1. clean tungsten (110) surface, reaction WF6 → WF5* + F* at a full inhibitor layer of aniline (bound by aniline → C6H6N* + ½ H2; 2.7 per nm²), cell footprint 1.48 nm²: optB88-vdW//r2SCAN+rVV10 (remark: not checked against measurements; the inhibitors move aside, over an unknown barrier; the top may be a constrained point on the way into the layer) apparent barrier (transition state vs. separated reactants) -0.73 eV, ΔETS = ETS(with inhibitor) − ETS(without inhibitor), best site on each surface 0.92 eV